Computed values

| formula | space group | system | method | remark | result | measured |
|---|---|---|---|---|---|---|
| AlNi | Pm$\bar{3}$m, cubic | [1$\bar{1}$1] step on the (110) surface, unreconstructed, monatomic step, from vicinal (5 4 $\bar{1}$), terrace width 10.5 Å | RPBE on rescaled PBEsol geometries | the same calculation in r2SCAN+rVV10 missed its lab check | step formation energy per period 587 meV; step formation energy per length 116.3 meV/Å | - |
| amorphous indium gallium zinc oxide with an atomic ratio of In:Ga:Zn = 3:1:1 | - | O atom (bonded to 3 In and 1 Ga at 1.93 to 2.35 Å) (the lower in coupling of 2 such), defect-free quenched configuration #2 | LAK on r2SCAN geometries | such values missed their lab check; a learned potential made the glass | quadrupole coupling C_Q of ¹⁷O -3.08 MHz | - |
| 3C-SiC | - | Be substituting for Si | HSE06 | may be too deep | transition level above valence band (0/-1) 0.45 eV; transition level below conduction band (0/-1) 1.78 eV; transition level above valence band (-1/-2) 1.24 eV; transition level below conduction band (-1/-2) 0.99 eV | SiC (6H, P63mc): defect level above the valence band 0.6 eV (for Be, acceptor, one of several levels listed), defect level above the valence band 0.6 eV (for Be, acceptor, deep Be centres with adjacent C vacancy); SiC (phase not stated): defect level above the valence band 0.42 eV (for Be, Hall mobility, acceptor, one of two levels of double acceptor, simplified analysis, Hall measurements), defect level above the valence band 0.6 eV (for Be, Hall mobility, acceptor, one of two levels of double acceptor, simplified analysis, Hall measurements) |
| reaction Mo(CH2CHCH2)4(g) + (CH3)3CNH2(g) → Mo(s) + 14/3 CH3CHCH2(g) + CH3CN(g) | - | - | RPBE//rev-vdW-DF2 | this method missed its lab check, putting depositions too far uphill | electronic reaction energy -1.17 eV; reaction free energy with each gas at 1 bar (200 °C) -4.99 eV; reaction free energy with each gas at 1 bar (300 °C) -5.72 eV; reaction free energy with each gas at 1 bar (400 °C) -6.44 eV | - |
| amorphous Al2O3 with 7.2 F per nm² | - | ligand transfer F* + SnCl4 → Cl* + SnFCl3, which hands Cl to a top Al atom (originally bonded to 2 O and 2 F), 1.11 nm² cell | RPBE//r2SCAN+rVV10 | r2SCAN+rVV10 missed its lab check on barriers; a higher saddle may lie on the way; a lower path may exist; one patch of a glass that a learned potential made; the surface is metastable, as it has a lower form | activation barrier (from the adsorbed state) 0.25 eV; transition-state energy (relative to the separated reactants) 0.97 eV; reverse barrier (from the adsorbed products) 0.49 eV; overall barrier (largest rise from any state to a later one, desorption included) 0.97 eV | - |
| the gas-phase dissociative ionization e⁻ + TiF3(OH) → TiF3⁺ + OH + 2 e⁻ | - | - | ωB97M-V//ωB97X-D3(BJ) | not checked against measurements | thermochemical threshold energy at 0 K 13.90 eV | - |
| the gas-phase reaction MoOCl4 + Si(OH)2(OSiH3)2 → MoO(OSi(OH)(OSiH3)2)Cl3 + HCl | - | second reactant: a molecular model of a geminal silanol; surface modeled: silica | ωB97M-V//ωB97X-D3(BJ) | not checked against measurements | activation enthalpy at 298 K (from separated reactants, singlet path) 2.4 kJ/mol | - |
| Mn at the symmetric [1$\bar{1}$00] tilt grain boundary with (11$\bar{2}$3) boundary plane in hcp Ru | - | on a Ru site at a distance of 1.7 Å from the grain boundary plane, 1 solute atom per 0.83 nm² of boundary | r2SCAN | this method missed its lab check | segregation energy from a substitutional site in bulk Ru (negative if bound) -0.31 eV | - |
| amorphous SiO$_{2}$ with 4.1 OH groups/nm² | - | N atom (in C8H25MoN4; bonded to H, 2 C and Mo) of reacted Mo(NMe2)4 (turned into C8H25MoN4 (with H from the slab, on O)), adsorbate coverage of 0.69 per nm² | HSE06 ΔSCF on r2SCAN+rVV10 geometries | not checked against measurements; one small patch, and a learned potential made the glass; the surface is metastable, as it has a lower form; other products may be lower | core-level N 1s binding-energy shift (relative to N bonded to 2 C and Mo in gaseous Mo(NMe2)4) 1.85 eV | - |
| gas-phase dissociative electron attachment e⁻ + SiMe3(OH) → SiMe2(OH) + CH3⁻ | - | - | B2GP-PLYP-D3(BJ)//ωB97X-D3(BJ) | not checked against measurements | thermochemical threshold energy at 0 K 3.93 eV | - |
| C | Fd-3m | As migration by the vacancy mechanism, path: the lowest for long-range travel, on C's site, paired with a vacancy of C, charge -1 | HSE06 | depends on the cell's size; a rival form or path lies close; the same calculation in r2SCAN missed its lab check | migration volume (positive if pressure raises the barrier) 5.4 Å³; slope of the migration barrier with tensile biaxial strain in the (001) plane (minimum over orientations) -470 meV/%; slope of the migration barrier with tensile biaxial strain in the (001) plane (maximum over orientations) 111 meV/%; slope of the migration barrier with tensile strain under uniaxial stress along [110] (minimum over orientations) -233 meV/%; slope of the migration barrier with tensile strain under uniaxial stress along [110] (maximum over orientations) 301 meV/% | - |
| amorphous indium gallium zinc oxide with an atomic ratio of In:Ga:Zn = 2:3:1 | - | O atom (bonded to 2 Ga and 1 Zn; 2.74 Å from the defect) at an O vacancy (charge 0; the missing O was bonded to 1 In and 2 Ga; nearest metals In at 1.4 Å, Ga at 2.0 Å, Ga at 2.5 Å, Zn at 3.5 Å and Ga at 3.5 Å) | r2SCAN | not checked against measurements; a learned potential made the glass; with the core hole its sign may differ | initial-state O 1s binding-energy shift (relative to its element's mean in the defect-free film) -0.23 eV; initial-state O 1s binding-energy shift (relative to the same atom without the defect) 0.34 eV | - |
| e + Al(CF$_{3}$) → Al+ + CF$_{3}$- + e (ion-pair production, gas phase) | - | - | B2GP-PLYP-D3(BJ)//ωB97X-D3(BJ) | not checked against measurements | thermochemical threshold energy at 0 K 7.23 eV | - |
| wurtzite Al$_{0.67}$Sc$_{0.33}$N doped with 12.5% B on the cation sites | - | relaxed lattice parameters and positions (zero stress), one Al$_{26}$Sc$_{16}$B$_{6}$N$_{48}$ SQS, no configurational averaging | r2SCAN | the same calculation in r2SCAN+rVV10 missed its lab check | optical permittivity perpendicular to c 5.18; optical permittivity along c 5.31 | - |
| low-density a-InGaZnO$_{4}$ model with ρ = 4.75 g·cm⁻³ | - | In atom (bonded to 4 O and 1 H; to 5 O without the defect; 2.15 Å from the defect) at an O vacancy holding one H (charge +1; as H on metal; the missing O was bonded to 2 In and 1 Ga; nearest metals Ga at 1.8 Å, In at 2.3 Å, In at 2.7 Å, Zn at 3.2 Å and In at 3.5 Å) | LAK on r2SCAN geometries | such values missed their lab check, which had only other elements; a learned potential made the glass | quadrupole coupling C_Q of ¹¹⁵In 489 MHz | - |
| amorphous HfO$_{2}$ with 6.7 OH groups/nm² | - | C atom (bonded to H and 2 C; one of 4 alike) of intact adsorbed benzotriazole, adsorbate coverage of 0.84 per nm² | r2SCAN on r2SCAN+rVV10 geometries | one small patch, and a learned potential made the glass | Bader charge of C (ground state) -0.08 e; Bader charge of C (with the core hole, counting its charge) -1.23 e; adsorbate's gain of Bader electrons with the core hole (which overstates the charge transfer) 0.13; range of the initial-state C 1s shifts over the like atoms (highest less lowest) 0.32 eV | - |
| Be$_{3}$Ta | R$\bar{3}$m, rhombohedral | structure optimized with r2SCAN | r2SCAN | - | mean Fermi velocity 4.89 ×10⁵ m/s | - |
| wurtzite GaN with Er on 41.7% of the cation sites | - | stress-free, one quasi-random Ga28Er20N48 cell | r2SCAN+rVV10 | - | density 7.595 g/cm³; effective polar phonon frequency (perpendicular to c) 477 cm-1; effective polar phonon frequency (along c) 411 cm-1 | - |
| GaP | - | Si hopping between interstitial positions, path: the lowest for long-range travel, charge +2 | HSE06 | a rival form or path lies close; not checked against measurements | lowest principal value of the saddle's elastic dipole less the ground state's orientation average (positive if it expands the crystal) -11.0 eV; middle principal value of the saddle's elastic dipole less the ground state's orientation average (positive if it expands the crystal) -4.2 eV; highest principal value of the saddle's elastic dipole less the ground state's orientation average (positive if it expands the crystal) 12.4 eV | - |
| gaseous Si(NCO)4⁻ | - | doublet, anion of: tetrakis(isocyanato)silane | ωB97X-D3(BJ) | - | shortest Si-N distance (center to ligand) 1.640 Å; longest Si-N distance (center to ligand) 1.731 Å; smallest N-Si-N angle 102 degrees; largest N-Si-N angle 119 degrees | - |
| reaction PtBr$_{2}$(CO)$_{2}$(g) + e⁻ → PtBr$_{2}$(CO)⁻(g) + CO(g) | - | - | r2SCAN-D4//ωB97X-D3(BJ) | not checked against measurements | thermochemical threshold energy at 0 K -1.29 eV | - |
| Ti(C$_{6}$H$_{6}$)$_{2}$ on Al-terminated γ-TiAl(110) | - | - | detailed balance with unit sticking on rev-vdW-DF2 | this method missed its lab check on binding energies | log10 of the desorption rate constant in s⁻¹ (200 °C) 9.6; log10 of the desorption rate constant in s⁻¹ (300 °C) 10.8; log10 of the desorption rate constant in s⁻¹ (400 °C) 11.5 | - |
| amorphous ZrO2 | - | reaction Zr-O + NH3 → Zr-NH2 + H-O of one molecule with one Zr-O bond, lowest found in a search over such bonds | PBE0-D3(BJ) on r2SCAN+rVV10 geometries | the same calculation in r2SCAN+rVV10 missed its lab check on reaction energies; a learned potential made the glass; the search is unsure in glasses with a metal; the attacked bond doesn't fully break | reaction energy (from the free gas and the empty glass, negative if favourable) -0.13 eV | - |
| gas-phase reaction PCl2(SMe) → PCl2 + SMe | - | - | a collision-limit estimate on ωB97M-V//PBE0-D3(BJ) | not checked against measurements | log10 of an upper bound on the high-pressure rate constant in s⁻¹ (200 °C) -10.0; log10 of an upper bound on the high-pressure rate constant in s⁻¹ (300 °C) -5.0; log10 of an upper bound on the high-pressure rate constant in s⁻¹ (400 °C) -1.5 | - |